Simulation summary

gaseous SeMe(NHtBu)⁻, doublet, in loosely held pieces, anion of: (tert-butylamido)(methyl)selenium / ωB97X-D3(BJ) (remark: the ion is at best metastable) / q_Hirshfeld(Se) -0.61 e / integrated spin density on the Se atom (Hirshfeld partitioning) 0.00